Within PBEsol, C randomly substituted for Ru in ruthenium monosilicide (Pm-3m) (c = 6.1/100 per lattice site, or 12% relative to Ru sites only) (remark: the lattice partly rebuilt itself on relaxing) is found to have a typical C–C nearest-neighbor distance of 3.25 Å, a typical nearest-neighbor distance from C to Ru of 2.23 Å, a typical nearest-neighbor distance from C to Si of 1.84 Å, a typical Ru–Ru nearest-neighbor distance of 2.87 Å, a typical nearest-neighbor distance from Ru to Si of 2.42 Å and a typical Si–Si nearest-neighbor distance of 2.75 Å.